{"compound": "InAl4Sb5", "space_group": "Imm2", "system": "(152) surface", "method": "DFT-r2SCAN", "E_surf [J/m²]": 0.6}
{"compound": "Ag2CdSnTeSe3", "space_group": "Cm", "method": "r2SCAN+rVV10", "shear modulus of elasticity [GPa]": 12, "elastic modulus (E) [GPa]": 33}
{"compound": "Cu₃PSe₄ (copper selenophosphate)", "space_group": "I4̄2m, #121", "method": "r2SCAN+rVV10", "ΔH_f [eV/atom]": -0.2}
{"compound": "CuZn₇Sn₈As₁₆(105) surface", "space_group": "I4̄, #82", "method": "DFT-r2SCAN", "E_surf [J/m²]": 0.8}